Calculated properties

Hf2 N1 Sn1 (R3m) was studied in r²SCAN, where its hafnium 5d density of states at the Fermi energy per eV per hafnium atom equals 0.45, its tin 5s density of states at the Fermi energy per eV per tin atom equals 0.030, its tin 5p density of states at the Fermi energy per eV per tin atom equals 0.19 and its nitrogen 2p density of states at the Fermi energy per eV per nitrogen atom equals 0.12. Within r²SCAN, Al4 La1 Ni1 (Pmma) is found to have a lanthanum 5d density of states at the Fermi energy per eV per lanthanum atom of 1.29, a lanthanum 4f density of states at the Fermi energy per eV per lanthanum atom of 0.14, a nickel 3d density of states at the Fermi energy per eV per nickel atom of 0.54 and an aluminum 3p density of states at the Fermi energy per eV per aluminum atom of 0.26. Al1 Fe6 Si1 (Cmmm) was studied in r²SCAN, where its iron 3d density of states at the Fermi energy per eV per iron atom equals 0.38, its aluminum 3p density of states at the Fermi energy per eV per aluminum atom equals 0.22 and its silicon 3p density of states at the Fermi energy per eV per silicon atom equals 0.39. Within r²SCAN, FeSiB (C2/m) is found to have an iron 3d density of states at the Fermi energy per eV per iron atom of 0.20, a silicon 3p density of states at the Fermi energy per eV per silicon atom of 0.022 and a boron 2p density of states at the Fermi energy per eV per boron atom of 0.030. La3Sb3N (C2/m) was studied in r2SCAN+rVV10, where its lanthanum 5d density of states at the Fermi energy per eV per lanthanum atom equals 0.23, its lanthanum 4f density of states at the Fermi energy per eV per lanthanum atom equals 0.045, its antimony 5s density of states at the Fermi energy per eV per antimony atom equals 0.025, its antimony 5p density of states at the Fermi energy per eV per antimony atom equals 0.32 and its nitrogen 2p density of states at the Fermi energy per eV per nitrogen atom equals 0.035. Within r²SCAN, Au3 Ba2 In1 Sn4 (P-4m2) is found to have a barium 5d density of states at the Fermi energy per eV per barium atom of 0.31, a gold 5d density of states at the Fermi energy per eV per gold atom of 0.10, an indium 5s density of states at the Fermi energy per eV per indium atom of 0.064, an indium 5p density of states at the Fermi energy per eV per indium atom of 0.16, a tin 5s density of states at the Fermi energy per eV per tin atom of 0.050 and a tin 5p density of states at the Fermi energy per eV per tin atom of 0.45. Within r²SCAN, Ag14 Sn1 Zn1 (Amm2) is found to have a silver 4d density of states at the Fermi energy per eV per silver atom of 0.042, a zinc 3d density of states at the Fermi energy per eV per zinc atom of 0.007, a tin 5s density of states at the Fermi energy per eV per tin atom of 0.11 and a tin 5p density of states at the Fermi energy per eV per tin atom of 0.52. Within r²SCAN, rhodium monoarsenide (Pnma) is found to have a rhodium 4d density of states at the Fermi energy per eV per rhodium atom of 0.56, an arsenic 4s density of states at the Fermi energy per eV per arsenic atom of 0.075 and an arsenic 4p density of states at the Fermi energy per eV per arsenic atom of 0.20. Bi2 Pd2 Te1 (Cmc21) was studied in r²SCAN, where its palladium 4d density of states at the Fermi energy per eV per palladium atom equals 0.21, its bismuth 6s density of states at the Fermi energy per eV per bismuth atom equals 0.035, its bismuth 6p density of states at the Fermi energy per eV per bismuth atom equals 0.43, its tellurium 5s density of states at the Fermi energy per eV per tellurium atom equals 0.039 and its tellurium 5p density of states at the Fermi energy per eV per tellurium atom equals 0.41. Within r²SCAN, Cu1 Mg3 Y2 (R-3m) is found to have an yttrium 4d density of states at the Fermi energy per eV per yttrium atom of 1.15 and a copper 3d density of states at the Fermi energy per eV per copper atom of 0.069. Ni4 Sc1 Zn8 (I4/mmm) was studied in r²SCAN, where its scandium 3d density of states at the Fermi energy per eV per scandium atom equals 1.40, its nickel 3d density of states at the Fermi energy per eV per nickel atom equals 0.55 and its zinc 3d density of states at the Fermi energy per eV per zinc atom equals 0.013. Al1 Ta3 V8 (P3m1) was studied in r²SCAN, where its tantalum 5d density of states at the Fermi energy per eV per tantalum atom equals 0.74, its vanadium 3d density of states at the Fermi energy per eV per vanadium atom equals 1.08 and its aluminum 3p density of states at the Fermi energy per eV per aluminum atom equals 0.18. Ti3NbIn2 (P4/mmm) was studied in r²SCAN, where its titanium 3d density of states at the Fermi energy per eV per titanium atom equals 0.75, its niobium 4d density of states at the Fermi energy per eV per niobium atom equals 0.58, its indium 5s density of states at the Fermi energy per eV per indium atom equals 0.007 and its indium 5p density of states at the Fermi energy per eV per indium atom equals 0.14. Ga4 Mg1 Sr5 (P4/mmm) was studied in r²SCAN, where its strontium 4d density of states at the Fermi energy per eV per strontium atom equals 0.47, its gallium 4s density of states at the Fermi energy per eV per gallium atom equals 0.040 and its gallium 4p density of states at the Fermi energy per eV per gallium atom equals 0.66. Within r²SCAN, Al1 Pt1 Sc1 Zn1 (F-43m) is found to have a scandium 3d density of states at the Fermi energy per eV per scandium atom of 0.72, a platinum 5d density of states at the Fermi energy per eV per platinum atom of 0.23, a zinc 3d density of states at the Fermi energy per eV per zinc atom of 0.016 and an aluminum 3p density of states at the Fermi energy per eV per aluminum atom of 0.35. Ag3 In4 (P6/mmm) was studied in r²SCAN, where its silver 4d density of states at the Fermi energy per eV per silver atom equals 0.054, its indium 5s density of states at the Fermi energy per eV per indium atom equals 0.14 and its indium 5p density of states at the Fermi energy per eV per indium atom equals 0.35. Eu1 Sb2 Zn1 (P4/nmm) was studied in r2SCAN+rVV10, where its europium 5d density of states at the Fermi energy per eV per europium atom equals 0.10, its europium 4f density of states at the Fermi energy per eV per europium atom equals 0.90, its zinc 3d density of states at the Fermi energy per eV per zinc atom equals 0.003, its antimony 5s density of states at the Fermi energy per eV per antimony atom equals 0.011 and its antimony 5p density of states at the Fermi energy per eV per antimony atom equals 0.13. Within r2SCAN+rVV10, TlSe-type InGaSe2 is found to have an indium 5s density of states at the Fermi energy per eV per indium atom of 0.032, an indium 5p density of states at the Fermi energy per eV per indium atom of 0.021, a gallium 4s density of states at the Fermi energy per eV per gallium atom of 0.00, a gallium 4p density of states at the Fermi energy per eV per gallium atom of 0.001 and a selenium 4p density of states at the Fermi energy per eV per selenium atom of 0.031. Within r²SCAN, Au1 Dy1 Sn1 (P63mc) is found to have a dysprosium 5d density of states at the Fermi energy per eV per dysprosium atom of 0.21, a gold 5d density of states at the Fermi energy per eV per gold atom of 0.034, a tin 5s density of states at the Fermi energy per eV per tin atom of 0.004 and a tin 5p density of states at the Fermi energy per eV per tin atom of 0.068. Within r²SCAN, Al2 Ga1 La1 (Amm2) is found to have a lanthanum 5d density of states at the Fermi energy per eV per lanthanum atom of 0.47, a lanthanum 4f density of states at the Fermi energy per eV per lanthanum atom of 0.068, a gallium 4s density of states at the Fermi energy per eV per gallium atom of 0.018, a gallium 4p density of states at the Fermi energy per eV per gallium atom of 0.21 and an aluminum 3p density of states at the Fermi energy per eV per aluminum atom of 0.21. Co2 Se2 Zr7 (Imm2) was studied in r²SCAN, where its zirconium 4d density of states at the Fermi energy per eV per zirconium atom equals 1.02, its cobalt 3d density of states at the Fermi energy per eV per cobalt atom equals 0.83 and its selenium 4p density of states at the Fermi energy per eV per selenium atom equals 0.073. In3 Pd2 (P-3m1) was studied in r²SCAN, where its palladium 4d density of states at the Fermi energy per eV per palladium atom equals 0.17, its indium 5s density of states at the Fermi energy per eV per indium atom equals 0.056 and its indium 5p density of states at the Fermi energy per eV per indium atom equals 0.25. Ag5 Br4 Cl2 (C2/m) was studied in r2SCAN+rVV10, where its silver 4d density of states at the Fermi energy per eV per silver atom equals 0.52, its bromine 4p density of states at the Fermi energy per eV per bromine atom equals 0.86 and its chlorine 3p density of states at the Fermi energy per eV per chlorine atom equals 0.37. Within r²SCAN, Ca2Cu5Au5 (Pmmm) is found to have a calcium 3d density of states at the Fermi energy per eV per calcium atom of 0.32, a copper 3d density of states at the Fermi energy per eV per copper atom of 0.12 and a gold 5d density of states at the Fermi energy per eV per gold atom of 0.069. Ag4 Al3 Ga2 (P3m1) was studied in r²SCAN, where its silver 4d density of states at the Fermi energy per eV per silver atom equals 0.054, its gallium 4s density of states at the Fermi energy per eV per gallium atom equals 0.12, its gallium 4p density of states at the Fermi energy per eV per gallium atom equals 0.28 and its aluminum 3p density of states at the Fermi energy per eV per aluminum atom equals 0.31. Within r²SCAN, Co2 Nb1 Ta3 (Fmm2) is found to have a tantalum 5d density of states at the Fermi energy per eV per tantalum atom of 0.75, a niobium 4d density of states at the Fermi energy per eV per niobium atom of 0.87 and a cobalt 3d density of states at the Fermi energy per eV per cobalt atom of 0.52. Within r²SCAN, Ag2 In1 Mg2 (C2/c) is found to have a silver 4d density of states at the Fermi energy per eV per silver atom of 0.033, an indium 5s density of states at the Fermi energy per eV per indium atom of 0.054 and an indium 5p density of states at the Fermi energy per eV per indium atom of 0.52. Within r²SCAN, Ca2 Rh1 Sn2 (C2/m) is found to have a calcium 3d density of states at the Fermi energy per eV per calcium atom of 0.37, a rhodium 4d density of states at the Fermi energy per eV per rhodium atom of 0.67, a tin 5s density of states at the Fermi energy per eV per tin atom of 0.031 and a tin 5p density of states at the Fermi energy per eV per tin atom of 0.62. Mn8 Nb3 Sc1 (Cm) was studied in r²SCAN, where its scandium 3d density of states at the Fermi energy per eV per scandium atom equals 0.47, its niobium 4d density of states at the Fermi energy per eV per niobium atom equals 0.87 and its manganese 3d density of states at the Fermi energy per eV per manganese atom equals 0.47. Within r²SCAN, S1 Sc8 Si3 Te4 (R-3m) is found to have a scandium 3d density of states at the Fermi energy per eV per scandium atom of 0.56, a silicon 3p density of states at the Fermi energy per eV per silicon atom of 0.071, a tellurium 5s density of states at the Fermi energy per eV per tellurium atom of 0.001, a tellurium 5p density of states at the Fermi energy per eV per tellurium atom of 0.062 and a sulfur 3p density of states at the Fermi energy per eV per sulfur atom of 0.028. Within r²SCAN, Ga3 La2 Pd5 (Ibam) is found to have a lanthanum 5d density of states at the Fermi energy per eV per lanthanum atom of 0.66, a lanthanum 4f density of states at the Fermi energy per eV per lanthanum atom of 0.086, a palladium 4d density of states at the Fermi energy per eV per palladium atom of 0.26, a gallium 4s density of states at the Fermi energy per eV per gallium atom of 0.059 and a gallium 4p density of states at the Fermi energy per eV per gallium atom of 0.61. Within r²SCAN, La1 Pd1 Zn2 (Cmcm) is found to have a lanthanum 5d density of states at the Fermi energy per eV per lanthanum atom of 0.81, a lanthanum 4f density of states at the Fermi energy per eV per lanthanum atom of 0.11, a palladium 4d density of states at the Fermi energy per eV per palladium atom of 0.12 and a zinc 3d density of states at the Fermi energy per eV per zinc atom of 0.008.